First-principles data

Calculations on the Sn<sub>Cu</sub> defect in orthorhombic CuLa<sub>2</sub>O<sub>4</sub> (Cmce) (1 in every 4 substituted) with DFT-LDA yield a density of states within about 0.4 eV of the Fermi level of 0.088 states/eV per atom.